| Compound | Symmetry | Case | Method | Strain normal to the (0001) plane [%] |
|---|---|---|---|---|
| CuPt-ordered AlGaAs2 | R3m, #160 | biaxial ε∥ = -1%, (0001) plane | DFT (PBE) | 0.466 |
| PdPtRb4F12 | R-3m, #166 | biaxial ε∥ = -0.8%, (0001) plane | DFT (PBE) | 0.708 |
| MoSSe | P-6m2, #187 | biaxial ε∥ = +1.5%, (0001) plane | PBE+D3(BJ) | -0.545 |
| Ti4CN3 | R-3m, #166 | biaxial ε∥ = -1.5%, (0001) plane | DFT (PBEsol) | 0.940 |
| In3Te4 | R-3m, #166 | biaxial ε∥ = +1.6%, (0001) plane | PBE+D3(BJ) | -1.866 |
| Li2TaNbO6 | R3 | +1.5% biaxial strain in the (0001) plane | DFT (PBE) | -0.813 |
| Cu2Pt | P-3m1, #164 | biaxial ε∥ = +1%, (0001) plane | DFT (PBE) | -0.812 |
| AgLa3SiS7 | P6_3, #173 | biaxial ε∥ = -1%, (0001) plane | DFT (PBE) | 0.861 |
| Zr4SSe6Te | P3m1 | +0.5% biaxial strain in the (0001) plane | PBE+D3(BJ) | -0.222 |
| BP | P-6m2 | +2% biaxial strain in the (0001) plane | rev-vdW-DF2 | 0.118 |
| NbV2N3 | P-6, #174 | biaxial ε∥ = +1.5%, (0001) plane | r2SCAN meta-GGA | -0.596 |
| SnSb2Se2Te2 | R-3m, #166 | biaxial ε∥ = -0.8%, (0001) plane | r2SCAN meta-GGA | 1.012 |
| GaIn3Se3S | P3m1, #156 | biaxial ε∥ = +1.2%, (0001) plane | PBE+D3(BJ) | -0.759 |
| Mg3Pb5S7Se | R3m | +0.8% biaxial strain in the (0001) plane | r2SCAN meta-GGA | -0.655 |
| GeSb2S2Te2 | R3m, #160 | biaxial ε∥ = +2%, (0001) plane | rVV10 | -2.166 |
| VZrHf2Se8 | P-3m1, #164 | biaxial ε∥ = -2%, (0001) plane | PBE+D3(BJ) | 1.038 |
| Co4GeSi3 | R3, #146 | biaxial ε∥ = +2%, (0001) plane | DFT (PBEsol) | -1.449 |
| NbTaK2O6 | R3m, #160 | biaxial ε∥ = +3%, (0001) plane | DFT (PBE) | -1.210 |
| Al2Sc3N5 | R-3m, #166 | biaxial ε∥ = -3%, (0001) plane | DFT (PBE) | 1.054 |
| Mg2Hg3Zn3S8 | P3m1 | -1% biaxial strain in the (0001) plane | DFT (PBE) | 0.758 |
| TaSi2C3 | P3m1, #156 | biaxial ε∥ = -0.8%, (0001) plane | r2SCAN meta-GGA | 0.378 |
| Mg2ScSe3F | P-6m2, #187 | biaxial ε∥ = +3%, (0001) plane | DFT (PBEsol) | -1.793 |
| FeCuC2O6 | R-3, #148 | biaxial ε∥ = -2.25%, (0001) plane | DFT (PBE) | 2.445 |
| Ga2Al4AsPSb4 | P3m1 | -0.8% biaxial strain in the (0001) plane | DFT (PBE) | 0.386 |